Compound, Space group, System, Functional, Result, experiment
Al2 Fe3 Ge1, "P63/mmc, #194", -, r2SCAN, density 6.23 g/cm³; energy above competing phases 52 meV/atom; cohesive energy 4.32 eV/atom; states at Fermi level 0.33 per eV per atom, -
Ag1 Ga1 Te2, "I-42d, #122", -, r2SCAN, density 5.85 g/cm³; energy above competing phases -42 meV/atom; cohesive energy 2.90 eV/atom, "density = 6.05 g/cm³ (chalcopyrite, X-ray), cohesive energy = 2.81 eV per atom (mass spectrometry)"
Ag1 P3 Se6, "R3, #146", -, r2SCAN+D4, density 4.70 g/cm³, -
Cr1 Ir4 V3, "Cmmm, #65", -, r2SCAN, density 14.77 g/cm³; energy above competing phases 24 meV/atom; cohesive energy 6.24 eV/atom; states at Fermi level 0.71 per eV per atom, -
LiMnSi2O6, C2/c, -, r2SCAN+U, density 3.39 g/cm³; energy above competing phases 23 meV/atom, -
In1 Pd1, "Pm-3m, #221", -, r2SCAN, density 10.53 g/cm³; energy above competing phases 6 meV/atom; cohesive energy 3.82 eV/atom; states at Fermi level 0.31 per eV per atom, -
Ba7SrW8O32, I-4, -, B3LYP, density 6.08 g/cm³; energy above competing phases 3 meV/atom, -
La4 O4 Sb3, "Amm2, #38", -, r2SCAN+rVV10, density 6.39 g/cm³; energy above competing phases 4 meV/atom; cohesive energy 6.06 eV/atom; states at Fermi level 0.13 per eV per atom, -
NaMgAs, P4/nmm, -, r2SCAN+rVV10, density 3.01 g/cm³; energy above competing phases -97 meV/atom; cohesive energy 2.79 eV/atom, -
As1 Ge1 Mo1, "C2/m, #12", -, r2SCAN, density 7.97 g/cm³; energy above competing phases 34 meV/atom; cohesive energy 4.30 eV/atom; states at Fermi level 0.25 per eV per atom, -
Fe3 Pd8, "Cmmm, #65", -, r2SCAN, density 10.74 g/cm³; energy above competing phases 7 meV/atom; cohesive energy 4.41 eV/atom; states at Fermi level 0.50 per eV per atom, -
W3O8, Pbam, -, r2SCAN, density 8.18 g/cm³; energy above competing phases 23 meV/atom; cohesive energy 6.50 eV/atom; states at Fermi level 0.17 per eV per atom, -
BaGd2Si3O10, P21/m, -, r2SCAN, density 5.20 g/cm³; energy above competing phases 4 meV/atom; cohesive energy 6.67 eV/atom, -
Al4C2SeS, I-4, -, r2SCAN, density 3.19 g/cm³; energy above competing phases 8 meV/atom; cohesive energy 5.02 eV/atom, -
In1 O6 Y3, "Ia-3, #206", -, r2SCAN, density 5.47 g/cm³; energy above competing phases 30 meV/atom; cohesive energy 6.52 eV/atom, -
Al3 B1 C1, "P63cm, #185", -, r2SCAN, density 2.87 g/cm³; energy above competing phases -81 meV/atom; cohesive energy 5.12 eV/atom, -
B4 Co2 Ta1, "Immm, #71", -, r2SCAN, density 9.72 g/cm³; energy above competing phases 13 meV/atom; cohesive energy 6.47 eV/atom; states at Fermi level 0.24 per eV per atom, -
O15 V8, "P-1, #2", -, r2SCAN+U, density 4.65 g/cm³; energy above competing phases 3 meV/atom; states at Fermi level 0.06 per eV per atom, -
Ga2 I6 Pb1, "R3, #146", -, r2SCAN+rVV10, density 5.06 g/cm³; energy above competing phases -28 meV/atom; cohesive energy 2.59 eV/atom, -
Mn7 N2 Zn1, "P4/mmm, #123", -, r2SCAN+rVV10, density 6.60 g/cm³; energy above competing phases -20 meV/atom; cohesive energy 3.94 eV/atom; states at Fermi level 0.25 per eV per atom, -
Co1 Nb3 Se8, "P2/m, #10", -, r2SCAN+rVV10, density 6.18 g/cm³; energy above competing phases 84 meV/atom; cohesive energy 4.67 eV/atom; states at Fermi level 0.38 per eV per atom, -
F2 Mg3 Nb4 O12, "R-3m, #166", -, r2SCAN, density 4.20 g/cm³; energy above competing phases 223 meV/atom; cohesive energy 6.07 eV/atom, -
Hf1 Mg1 Sb1, "I4/mmm, #139", -, r2SCAN, density 7.82 g/cm³; energy above competing phases 35 meV/atom; cohesive energy 4.02 eV/atom; states at Fermi level 0.43 per eV per atom, -
Mg1 N4 Ta2, "Cmcm, #63", -, r2SCAN, density 9.45 g/cm³; energy above competing phases 89 meV/atom; cohesive energy 6.46 eV/atom, -
ordered Ba0.25Sr0.75TiO3, "P4/mmm, #123", -, r2SCAN, density 5.36 g/cm³; energy above competing phases 4 meV/atom; cohesive energy 6.45 eV/atom, -
As1 Si1 Te3, "R-3, #148", -, r2SCAN+rVV10, density 5.43 g/cm³; energy above competing phases 2 meV/atom; cohesive energy 3.13 eV/atom, -
MgB2C2, Pnnm, -, r2SCAN, density 2.53 g/cm³; energy above competing phases -113 meV/atom; cohesive energy 6.09 eV/atom, -
Bi1 Pd6 Tm1, "P4/mmm, #123", -, r2SCAN, density 12.45 g/cm³; energy above competing phases -1 meV/atom; states at Fermi level 0.22 per eV per atom, -
InGa11Si36C36N12, Cm, -, r2SCAN, density 4.08 g/cm³; energy above competing phases 63 meV/atom; cohesive energy 5.94 eV/atom, -
Y4HgS2, Cmcm, -, r2SCAN, density 5.94 g/cm³; energy above competing phases -3 meV/atom; cohesive energy 4.79 eV/atom; states at Fermi level 0.65 per eV per atom, -
Si1 V3, "P42/n, #86", ISPIN = 1, r2SCAN, density 5.63 g/cm³; cohesive energy 5.05 eV/atom; states at Fermi level 0.768 per eV per atom, Si1 V3 (Pm-3n): density = 5.74 g/cm³ (specific gravity)
fluorite-type MgF2, Fm-3m, -, r2SCAN, density 3.47 g/cm³; cohesive energy 4.84 eV/atom, "MgF2 (P42/mnm): cohesive energy = 4.91 eV per atom (heats of formation); MgF2 (tetragonal, P42/mnm): density = 3.177 g/cm³ (single crystal, 298 K)"